DFT-r2SCAN run on Ti4SiBi2 in I4/mcm, (101) surface, 4.4 Å film finished: vacuum work function = 4.27 eV